crystal; symmetry; system; method; result
Ba2ScAs2; Ibam; wavelength: 633, thickness: 10; PBEsol; "mean absorption of a small sphere in water from 400 to 700 nm 8.8 μm² per μm³; mean absorption of a small sphere in water from 700 to 1350 nm 7.1 μm² per μm³; mean ε2 of the transitions between bands from 800 to 2500 nm 6.7"
In6Se7; P21/m; -; r2SCAN+rVV10; mean absorption of a small sphere in water from 400 to 700 nm 6.2 μm² per μm³
Ti3Si; P42/n; wavelength: 633, thickness: 10; PBEsol; "mean absorption of a small sphere in water from 400 to 700 nm 14.8 μm² per μm³; mean absorption of a small sphere in water from 700 to 1350 nm 5.0 μm² per μm³; mean ε2 of the transitions between bands from 800 to 2500 nm 42.4"
Mn6AlSi; C2/m; wavelength: 633, thickness: 10; r2SCAN; "mean absorption of a small sphere in water from 400 to 700 nm 13.6 μm² per μm³; mean absorption of a small sphere in water from 700 to 1350 nm 4.22 μm² per μm³; mean ε2 of the transitions between bands from 800 to 2500 nm 39.8"